DFT results

According to PBE0-D3(BJ) on r2SCAN+rVV10 geometries, one triplet O2 molecule in Si<sub>32</sub>C<sub>16</sub>O<sub>48</sub>H<sub>32</sub> model of organosilicate glass (SiCOH) in which one bridge in four is CH<sub>2</sub> (site of lowest insertion energy in one supercell, nearest atom of the unperturbed glass 2.33 Å from its center, tightest contact O–H 2.52 Å) (remark: not checked against measurements; the glass is a bond-switching model; the search can miss sites where the gas takes an electron or reacts) has an insertion energy (from the gas phase, negative when bound) of -0.15 eV.
At the ωB97X-D3(BJ) level, gaseous NCl2⁻ (triplet, in loosely held pieces, anion of: nitrogen dichloride) shows a harmonic frequency ω_1 (of 4 modes, lowest first) of 110 1/cm, a harmonic frequency ω_2 (of 4 modes, lowest first) of 111 1/cm, a harmonic frequency ω_3 (of 4 modes, lowest first) of 123 1/cm and a harmonic frequency ω_4 (of 4 modes, lowest first) of 891 1/cm.
At the transition-state theory on ωB97M-V//r2SCAN+rVV10 level, the reaction O-H* + Hf(MeCp)2Me(OMe) → O-Hf(MeCp)2(OMe)* + CH4 (Hf(MeCp)2Me(OMe) = methoxo(methyl)bis(methylcyclopentadienyl)hafnium) at a full inhibitor layer of butanethiol (bound by BuSH + OH* → C4H9S* + H2O; 3.3 per nm²), less one molecule per cell, on amorphous HfO<sub>2</sub> surface bearing 6.7 OH groups per nm² (A = 1.19 nm², P = 10 Pa) (remark: not checked against measurements; one patch of a glass that a learned potential made; with estimated vibrations) shows a log10 of the first-order rate constant for reaction of the adsorbed species, in s⁻¹, at 250 °C of 4.6.
At the HSE06 on r2SCAN geometries level, a Zn atom (neighbours O at 1.88, 1.89 and 1.89 Å; nearest metal In at 3.08 Å; 2.48 Å from the defect) at an O vacancy (charge +1; the missing O was bonded to 1 In and 3 Zn; nearest metals In at 2.0 Å, Zn at 2.4 Å, Zn at 2.5 Å, Zn at 2.7 Å and Zn at 3.7 Å) in amorphous In-Ga-Zn oxide (In:Ga:Zn = 5:1:6) (remark: a learned potential made the glass; this form is never the stable one in HSE06) shows a site-projected s spin magnetisation (PAW sphere) of -0.001 electrons, a p component of the local spin magnetization in the PAW sphere of 0.003 electrons and a net spin of d character in the atom's projector augmented-wave sphere of 0.006 electrons.
At the rev-vdW-DF2 level, WCl4 adsorbed on W(110) (remark: this method missed its lab check) shows a chemisorption or physisorption energy (negative if bound) of -5.45 eV and a formation energy with W(s), HCl(g) and H<sub>2</sub>(g) as reference states of -5.28 eV.
According to r2SCAN+rVV10, the etch step (*N)SiF3 + HCl(g) → *NH + SiClF3(g) (HCl breaking the last Si-N back bond; once the site has reacted with 2 HF) on a-Si<sub>3</sub>N<sub>4</sub> surface at coverages of 4.3 nm⁻² for NH<sub>2</sub> and 4.3 nm⁻² for NH (four-coordinate Si site, Si-F = 1.58/1.58/1.58 Å and Si-N = 1.67 Å in the initial state, 1.67 Å bond dissociates, 1.16 nm² periodic cell) (remark: one patch of a glass that a learned potential made; one site of one small amorphous model; the surface is metastable, as it has a lower form) has a barrier ZPE correction (referenced to the adsorbed initial state) of 0.10 eV, a ZPE correction to the transition-state energy relative to the separated reactants of 0.15 eV and a ZPE correction to E<sub>ads</sub> (before reaction) of 0.04 eV.
According to r2SCAN, an O atom (bonded to 3 In and 1 Ga; 3.32 Å from the defect) at interstitial H (charge -1; as H on metal; nearest metals In at 1.8 Å, In at 1.9 Å, In at 2.6 Å, Zn at 3.2 Å and In at 3.6 Å) in melt-quenched amorphous InGaZnO<sub>4</sub> (quench rate 270 K/ps) (remark: not checked against measurements; a learned potential made the glass; usually not the lowest form at this charge; without the cell's charged background, about 0.2 eV higher per unit of positive charge; with the core hole its sign may differ) has an O 1s binding energy shift without final-state effects, relative to the O average in the defect-free film of 0.52 eV and an initial-state contribution to the O 1s binding energy shift, referenced to the same atom with no defect present of 0.07 eV.
According to LDA, polar orthorhombic (Pca21) ZrO2 with Al on 6.25% of the cation sites, compensating vacancies on 1.56% of the O sites and uncompensated vacancies on 3.12% of the O sites (stress-free, one quasi-random Zr30Al2O61 cell) (remark: not checked against measurements) has a unit-cell edge length a of 5.182 Å, a b-axis lattice constant of 4.991 Å and a c lattice parameter of 4.994 Å.